Within HISS, tetragonal ZnNa₂Ge₂Se₆ [#140] (lattice parameters and atomic positions from r2SCAN+rVV10) is found to have a calculated E_g (direct) of 2.76 eV.